{"compound": "AgSbO3", "space_group": "Pn-3, cubic", "method": "HSE", "calculated E_gap [eV]": 1.9, "lab value": "AgSbO3 (phase not stated): band gap 2.4 eV"}
{"compound": "TiSi10P12", "space_group": "P3m1, trigonal", "method": "HSE", "calculated E_gap [eV]": 0.4}
{"compound": "MoTeO6", "space_group": "P21/c, monoclinic", "method": "r²SCAN", "calculated E_gap [eV]": 2.1}
{"compound": "Sr3PtHf2O9", "space_group": "P21/c", "method": "HSE", "calculated E_gap [eV]": 3.7}
{"compound": "LiIn5Se4S4", "space_group": "F-43m, cubic", "method": "r2SCAN+rVV10", "calculated E_gap [eV]": 0.5}
{"compound": "BaBeH4", "space_group": "Pnma, orthorhombic", "method": "HSE", "calculated E_gap [eV]": 4.7}
{"compound": "PrCu16Zn7AlGe7S32", "space_group": "P1, triclinic", "method": "B3LYP", "remark": "4f levels left out", "calculated E_gap [eV]": 1.7}
{"compound": "Dy12TiSi11O41", "space_group": "Cm, monoclinic", "method": "HSE", "remark": "4f levels left out", "calculated E_gap [eV]": 5.1}